Simulation summary

At the DFT (PBEsol) level, B2AsN (P-4m2) shows a formation energy of 0.01 eV atom⁻¹.